Computed values

## amorphous SiO2 film surface with an areal OH density of 4.1/nm², HfI4 adsorbed on a full inhibitor layer of butylphosphonic acid (bound by BuPO3H2 + OH* → PC4H10O3* + H2O; 3.4 per nm²), less one molecule per cell,, 1.45 nm² cell
transition-state theory on HSE06-D3(BJ)//r2SCAN+rVV10 results
remark: not checked against measurements; one patch of a glass that a learned potential made; the slab has a lower form; with estimated vibrations
Arrhenius activation energy of molecular desorption (250 °C): 2.54 eV
log10 of the rate constant of molecular desorption in s⁻¹ (150 °C): -12.3
log10 of the rate constant of molecular desorption in s⁻¹ (250 °C): -6.5
log10 of the rate constant of molecular desorption in s⁻¹ (350 °C): -2.6